crystal  space group  case  functional  computed band gap [eV]  expt.
MgLa₂Cu₃Al₄  P-4m2  -  HSE06  0.00  -
NiSi  Pmmn  under +1.8% shear between [010] and [100]  HSEsol  0.00  unstrained NiSi (Pnma): band gap = 0 eV (metallic, no gap)
Ca₃AsBrCl₂  P4/mmm  -  WC  1.56  -
Pb₄Cu₄TeSSe₄  P-1  -  PBEsol  0.00  -
Ti₃Cu  Pm-3m  biaxially strained by +0.5% in the (110) plane  PBEsol  0.00  -
CuPTe3  P42/mnm  -2.25% biaxial strain in the (001) plane  HSE06  0.00  -
ScBiO₃  Cc  at 10 GPa  HSE06  3.60  -
MnNiSn  P6₃/mmc  in the unit cell of MnNiGe  r²SCAN  0.00  -
YLuN₂  P-3m1  ε_biax = +2.4% in the (0001) plane, all other strains zero  HSE06  1.04  -
beta2-Na₂UF₆  -  -  HISS  5.24  -
Ge₉C  I-4  -  HSE06  1.17  -
ZrVCu₂Ga₄  P4mm  -1.5% uniaxial deformation along [100]  r²SCAN  0.00  -